First-principles data

| Formula | Symmetry | Functional | Remark | Alloy formation enthalpy from the Pm parent compounds Ta<sub>2</sub>WPtSi<sub>4</sub> and Ta<sub>2</sub>WPtGe<sub>4</sub> [meV/atom] |
|---|---|---|---|---|
| Ta<sub>2</sub>WPtSi<sub>3</sub>Ge | No. 6 | PET-OMat-S (machine-learned potential) | doubtful: the cell and its end members may not have kept one structure | -14.37 |